Relaxed structures from a DFT study of these cases:
- the reaction Hf(tfac)3* + F* + Htfac(g) → Hf(tfac)4* + HF(g) (tfac = trifluoroacetylacetonate) at a top Hf atom (originally bonded to 6 F) on HfF4(100)
- the reaction Hf(tfac)4* → Hf vacancy + Hf(tfac)4(g) (tfac = trifluoroacetylacetonate) at a top Hf atom (originally bonded to 6 F) on HfF4(100)
- the reaction Hf* + 4 F* → Hf vacancy + HfF4(g) at a top Hf atom (originally bonded to 6 F) on HfF4(100)
- the reaction Hf* + 4 F* + 4 Htfac(g) → Hf vacancy + Hf(tfac)4(g) + 4 HF(g) (tfac = trifluoroacetylacetonate) at a top Hf atom (originally bonded to 6 F) on HfF4(100)
- the etch reaction HfF4(s) + 4 Htfac(g) → Hf(tfac)4(g) + 4 HF(g) (tfac = trifluoroacetylacetonate) of bulk HfF4 (C2/c)
- a top Hf atom (originally bonded to 6 F) carrying 3 tfac (the surface has 3 F fewer; tfac = trifluoroacetylacetonate) on HfF4(100)
- a top Hf atom (originally bonded to 6 F) carrying 4 tfac (the surface has 4 F fewer; tfac = trifluoroacetylacetonate) on HfF4(100)

They can include metastable forms and reference structures, such as a clean host or a free molecule. Learned potentials proposed many of the starting structures, and made any amorphous part.

A slab (C20F136H16Hf32O8), relaxed in r2SCAN+rVV10 with the first 54 atoms held:
212
Lattice="12.5099 0 0 -3.1301 12.1119 0 0 0 32.5" pbc="T T F"
F 6.862 3.337 6
F -0.847 4.198 6.009
F -0.958 9.393 6
F 3.844 10.254 6.009
F 12.185 1.041 6.611
F 3.534 3.062 6.595
F 4.365 7.097 6.611
F 8.224 9.118 6.595
F 9.27 5.714 6.898
F 1.45 11.769 6.898
F 7.005 0.626 7.086
F -0.815 6.682 7.086
F 9.272 3.13 7.294
F 1.452 9.186 7.294
Hf 7.364 2.529 7.61
Hf 10.753 4.718 7.566
Hf -0.456 8.585 7.61
Hf 2.933 10.774 7.566
F 1.586 2.205 8.095
F 6.276 8.261 8.095
F 4.196 5.037 8.199
F 8.885 11.093 8.199
F 5.468 2.561 8.308
F 10.158 8.617 8.308
F 11.482 2.902 8.389
F 3.661 8.958 8.389
Hf -0.117 1.059 8.47
Hf 3.429 3.119 8.461
Hf 4.573 7.115 8.47
Hf 8.118 9.175 8.461
F 7.421 4.031 8.985
F -0.319 5.206 9.028
F -0.399 10.087 8.985
F 4.371 11.262 9.028
F 1.973 4.347 9.243
F 6.662 10.404 9.243
F 10.512 0.708 9.254
F 3.602 1.217 9.28
F 8.157 1.512 9.276
F 6.129 6.044 9.302
F 2.691 6.764 9.254
F 8.292 7.274 9.28
F 0.337 7.568 9.277
F -1.691 12.1 9.302
F 9.638 5.04 9.384
F 1.818 11.096 9.384
F 0.243 1.979 10.409
F 4.248 3.604 10.396
Hf 7.881 5.522 10.368
Hf 1.084 5.927 10.354
F 4.932 8.034 10.41
F 8.938 9.661 10.396
Hf 0.06 11.578 10.368
Hf 5.774 11.983 10.354
F 7.15 0.346 11.407
F 8.658 3.853 11.385
F 6.284 4.6 11.423
F 2.769 5.408 11.431
F -0.645 6.332 11.418
F 1.667 7.62 11.445
F -1.515 10.629 11.398
F 7.45 11.448 11.432
F 4.705 0.371 11.488
F 2.294 0.916 11.507
F 0.607 4.202 11.463
F 6.966 6.982 11.506
F 0.883 10.014 11.503
F 5.28 10.259 11.46
F 9.407 1.487 11.568
F 9.318 6.422 11.556
F 0.008 0.368 12.305
Hf 0.903 2.295 12.341
F 2.781 3.075 12.337
Hf 4.377 4.42 12.332
Hf 5.613 8.313 12.34
F 7.473 9.139 12.338
Hf 9.083 10.471 12.283
F 4.681 6.449 12.363
F 9.843 8.613 12.686
F 5.158 2.546 12.792
F 11.421 2.537 12.762
F 3.621 8.633 12.77
F 10.418 4.731 12.94
F -0.269 8.123 12.944
Hf 5.976 0.688 13.105
Hf 9.412 2.924 13.105
Hf 10.662 6.77 13.143
Hf 1.605 8.883 13.094
F 7.53 2.104 13.244
F 2.532 10.784 13.228
F 8.115 4.391 13.788
F 4.611 11.849 13.801
F 3.972 0.453 13.858
F 5.655 4.761 13.935
F 1.821 6.986 13.899
F -2.102 10.777 13.881
F 1.595 1.213 13.953
F 0.923 3.625 13.99
F 3.162 4.842 13.992
F 6.363 7.231 14.025
F 5.677 9.636 13.957
F 7.903 10.92 14.008
F 9.775 1.055 14.098
F 0.278 10.112 14.118
F -0.34 5.815 14.152
F 8.925 6.605 14.214
F 10.083 3.351 15.044
F -1.618 7.843 14.969
Hf 6.17 11.35 15.036
Hf -0.682 11.745 15.006
F 6.03 1.101 15.138
F 2.343 9.086 15.124
Hf 1.493 5.32 15.184
Hf 7.111 5.646 15.152
F 6.973 3.489 15.731
F 4.368 10.47 15.916
F 0.699 0.12 16.017
F 2.884 1.273 16.126
F 1.062 11.364 16.138
F 8.327 0.65 16.239
F 2.815 6.212 16.238
F 0.507 6.968 16.211
F -0.133 4.458 16.325
F 6.733 9.788 16.312
F -1.124 10.108 16.273
F 10.676 0.029 16.372
F 2.325 3.785 16.389
F 8.707 5.134 16.404
F 7.472 7.343 16.414
F 5.734 5.556 16.453
Hf 2.587 10.199 16.799
Hf -0.965 8.156 16.913
Hf 6.922 1.938 16.953
Hf 10.427 4.132 16.988
F 4.961 2.664 17.053
F 10.777 6.208 17.089
F 9.518 8.533 17.109
F 11.334 2.304 17.184
F 8.777 2.824 17.378
F 0.923 9.132 17.382
F 3.049 12.074 17.496
Hf 12.2 0.463 17.821
Hf 3.079 2.446 17.824
Hf 7.576 8.755 17.909
F 8.491 10.596 18.03
F 1.107 2.053 18.105
H 1.649 5.427 18.245
F 3.453 9.321 18.225
F 6.069 7.491 18.607
F -1.892 11.731 18.601
H 8.851 0.19 18.686
F 3.715 0.897 18.72
F 6.771 2.148 18.831
F -0.946 8.045 18.822
F 10.508 4.281 18.874
O 6.352 9.9 19.147
C 1.356 5.752 19.241
H 0.387 6.244 19.229
F 3.208 3.601 19.324
F 11.263 0.783 19.453
O 8.636 8.247 19.519
O 3.638 6.323 19.593
H 4.368 11.778 19.694
C 5.439 11.999 19.693
C 2.415 6.638 19.794
H 1.288 4.858 19.866
C 6.158 10.753 20.059
H -2.017 9.867 20.193
O 7.418 5.98 20.256
F 2.189 10.887 20.27
H 8.754 0.701 20.389
Hf 5.435 6.801 20.514
C 2.05 7.789 20.504
C 9.429 8.041 20.498
H 5.502 2.25 20.602
H 1.003 8.02 20.628
O 4.26 8.62 20.725
F 8.306 3.471 20.801
C 3.006 8.727 20.838
O 5.31 4.712 20.859
C 8.495 5.831 20.902
C -2.292 9.193 21.003
C 9.488 6.776 21.096
C 2.502 10.095 21.321
H 3.939 1.971 21.414
C 6.543 10.547 21.41
C 4.911 2.463 21.487
O 6.667 8.163 21.496
C 8.615 4.476 21.619
H -1.414 8.867 21.556
C 4.728 3.929 21.662
H 9.577 9.752 21.695
H 10.289 6.56 21.786
C 6.744 9.329 22.009
F 3.423 10.737 22.044
H 6.553 11.418 22.047
F 9.832 4.254 22.124
F 1.395 9.976 22.068
H 5.408 2.059 22.373
O 4.544 6.681 22.411
F 7.735 4.449 22.649
C 3.951 4.412 22.745
C 3.94 5.748 23.044
H 3.432 3.713 23.381
C 7.072 9.287 23.506
F 8.196 8.574 23.705
F 2.3 7.213 23.888
F 7.265 10.502 24.036
F 6.086 8.69 24.182
C 3.177 6.267 24.262
F 2.494 5.301 24.89
F 4.021 6.818 25.143

A slab (C20F136H16Hf32O8), relaxed in r2SCAN+rVV10 with the first 54 atoms held:
212
Lattice="12.5099 0 0 -3.1301 12.1119 0 0 0 32.5" pbc="T T F"
F 6.862 3.337 6
F -0.847 4.198 6.009
F -0.958 9.393 6
F 3.844 10.254 6.009
F 12.185 1.041 6.611
F 3.534 3.062 6.595
F 4.365 7.097 6.611
F 8.224 9.118 6.595
F 9.27 5.714 6.898
F 1.45 11.769 6.898
F 7.005 0.626 7.086
F -0.815 6.682 7.086
F 9.272 3.13 7.294
F 1.452 9.186 7.294
Hf 7.364 2.529 7.61
Hf 10.753 4.718 7.566
Hf -0.456 8.585 7.61
Hf 2.933 10.774 7.566
F 1.586 2.205 8.095
F 6.276 8.261 8.095
F 4.196 5.037 8.199
F 8.885 11.093 8.199
F 5.468 2.561 8.308
F 10.158 8.617 8.308
F 11.482 2.902 8.389
F 3.661 8.958 8.389
Hf -0.117 1.059 8.47
Hf 3.429 3.119 8.461
Hf 4.573 7.115 8.47
Hf 8.118 9.175 8.461
F 7.421 4.031 8.985
F -0.319 5.206 9.028
F -0.399 10.087 8.985
F 4.371 11.262 9.028
F 1.973 4.347 9.243
F 6.662 10.404 9.243
F 10.512 0.708 9.254
F 3.602 1.217 9.28
F 8.157 1.512 9.276
F 6.129 6.044 9.302
F 2.691 6.764 9.254
F 8.292 7.274 9.28
F 0.337 7.568 9.277
F -1.691 12.1 9.302
F 9.638 5.04 9.384
F 1.818 11.096 9.384
F 0.243 1.979 10.409
F 4.248 3.604 10.396
Hf 7.881 5.522 10.368
Hf 1.084 5.927 10.354
F 4.932 8.034 10.41
F 8.938 9.661 10.396
Hf 0.06 11.578 10.368
Hf 5.774 11.983 10.354
F 7.16 0.326 11.44
F 8.657 3.852 11.366
F 0.598 4.179 11.382
F 6.285 4.603 11.421
F 2.762 5.393 11.438
F -0.631 6.337 11.442
F -1.513 10.646 11.412
F 7.46 11.452 11.423
F 4.692 0.371 11.496
F 2.303 0.938 11.508
F 9.402 1.49 11.544
F 9.327 6.432 11.546
F 6.969 6.988 11.505
F 1.664 7.588 11.497
F 0.874 9.98 11.478
F 5.29 10.259 11.465
F 0.023 0.369 12.308
Hf 0.897 2.286 12.322
Hf 4.385 4.43 12.33
F 4.679 6.455 12.344
Hf 5.612 8.323 12.341
Hf 9.082 10.477 12.303
F 2.771 3.094 12.402
F 7.481 9.136 12.363
F 11.401 2.503 12.73
F 9.877 8.629 12.7
F 5.16 2.561 12.763
F 3.614 8.63 12.778
F 10.436 4.732 12.914
F -0.244 8.088 13.02
Hf 5.957 0.703 13.121
Hf 9.402 2.922 13.079
Hf 10.662 6.773 13.147
Hf 1.604 8.899 13.115
F 7.521 2.104 13.22
F 2.501 10.798 13.174
F 0.768 3.772 13.799
F 8.114 4.403 13.759
F 3.951 0.52 13.889
F 5.656 4.781 13.934
F -2.125 10.815 13.919
F 4.507 11.84 13.927
F 1.574 1.252 14.012
F 3.178 4.91 14.007
F 1.847 6.975 14.016
F 6.349 7.25 14.011
F 5.635 9.654 13.965
F 0.233 10.173 14.027
F 7.867 10.953 13.983
F 9.708 1.051 14.076
F 8.921 6.616 14.161
F -0.403 5.839 14.255
F 10.08 3.374 14.993
F -1.618 7.827 15.042
F 5.973 1.233 15.126
Hf 1.447 5.215 15.125
Hf 7.146 5.687 15.135
F 2.319 9.156 15.101
Hf 6.149 11.344 15.072
Hf -0.659 11.76 15.051
F 2.127 3.243 15.656
F 6.986 3.558 15.738
F 1.192 11.258 16.007
F 0.716 0.05 16.075
F 4.446 10.441 16.117
F 10.644 0.069 16.314
F 8.279 0.699 16.26
F -0.076 4.408 16.323
F 0.685 6.926 16.28
F 7.677 7.402 16.269
F 6.854 9.796 16.268
F -1.041 10.075 16.285
F 2.975 1.081 16.431
F 8.745 5.154 16.375
F 5.771 5.664 16.444
F 2.686 5.244 16.691
Hf 6.853 1.992 16.946
F 11.312 2.286 16.929
Hf 10.431 4.105 16.934
Hf 2.614 10.152 16.892
F 4.888 2.884 16.976
Hf -0.86 8.099 16.956
F 10.848 6.154 17.064
F 3.331 8.251 17.301
F 9.662 8.53 17.345
F 6.106 0.042 17.448
F 8.757 2.869 17.393
Hf 2.91 2.913 17.527
F 0.915 9.188 17.49
F 5.693 7.994 17.72
Hf 12.134 0.53 17.778
F 1.046 2.129 17.833
Hf 7.652 8.69 17.918
F 8.374 10.664 17.979
F 6.694 2.244 18.817
F 10.73 4.107 18.81
F -0.742 7.814 18.838
F 3.228 10.029 18.839
F 3.532 1.781 18.926
O 7.75 6.837 18.88
F -2.131 11.932 18.908
O 2.287 4.231 18.984
F 11.007 1.086 19.23
Hf 4.28 8.156 19.218
O 6.15 9.701 19.233
H 8.738 0.353 19.34
O 2.522 7.112 19.528
H 10.18 6.587 19.709
O 5.187 6.469 19.815
O 8.725 8.979 19.786
C 8.086 6.133 19.875
C 1.511 4.263 19.993
H 4.368 11.418 20.018
C 6.389 10.685 20.074
H -0.021 2.821 20.177
C 5.383 11.771 20.158
H 1.614 2.151 20.344
C 1.602 6.744 20.328
C 9.467 6.166 20.411
C 0.981 3.002 20.583
C 7.13 5.351 20.576
C 1.112 5.481 20.571
C 5.796 5.626 20.564
C 8.621 9.887 20.646
H 9.776 5.176 20.739
F 1.123 9.043 20.678
C 7.561 10.775 20.801
F -1.543 9.996 20.909
F 4.21 3.921 21.001
H 8.611 0.228 21.08
O 4.201 8.875 21.057
C 1.03 7.84 21.24
H 7.497 4.665 21.324
H 0.362 5.41 21.346
H 9.431 6.813 21.295
H 2.736 10.909 21.458
H 7.664 11.587 21.502
C 4.893 4.924 21.582
F -0.237 7.62 21.588
C 9.828 9.993 21.591
H 0.874 3.11 21.662
O 6.729 7.924 21.968
F 4 5.792 22.082
C 4.239 9.554 22.17
F -2.726 11.1 22.346
F 1.754 7.858 22.387
F 9.84 8.934 22.422
C 3.151 10.558 22.4
F 5.577 4.404 22.605
C 6.341 8.503 22.974
H 2.337 10.098 22.963
H 3.524 11.399 22.982
C 5.208 9.357 23.12
H 5.109 9.904 24.049
F 8.116 7.416 24.147
C 7.214 8.389 24.251
F 7.87 9.55 24.467
F 6.468 8.147 25.345
